First-principles data

Task: estimate the DFT (r2SCAN) result for NiTa2Cl12 (space group No. 2).
Answer: net magnetic moment μ 0.1 μB per atom

Task: estimate the hybrid DFT (HSE06) result for Pt3Ni4 (space group No. 146).
Answer: net magnetic moment μ 0.7 μB per atom

Q: What does SCAN give for K2BaIrO4 (space group No. 119) (under biaxial strain of +2% in the (001) plane)?
A: The net magnetic moment μ is 0.0 μB per atom.

Task: estimate the DFT-PBEsol result for MnPtCo3Ni3 (space group No. 38) (under biaxial strain of +1% in the (010) plane).
Answer: net magnetic moment μ 1.3 μB per atom

Task: estimate the hybrid DFT (HSE06) result for CuPbF6 (space group R-3).
Answer: net magnetic moment μ 0.1 μB per atom

Task: estimate the DFT (LDA) result for MgCoZn4O6 (space group No. 143).
Answer: net magnetic moment μ 0.3 μB per atom

Task: estimate the DFT (r2SCAN) result for Ti2VIr2CoAl2 (space group No. 23).
Answer: net magnetic moment μ 0.5 μB per atom

Q: What does hybrid DFT (HSE06) give for Ni3Fe (space group No. 59) (-3% biaxial strain parallel to (001), zero out-of-plane strain)?
A: The net magnetic moment μ is 1.3 μB per atom.
In experiments on unstrained Fe0.25Ni0.75 (Pm-3m), the saturation moment per atom is 1.22 μB (single crystal, 300 K, atomically ordered, volume magnetization).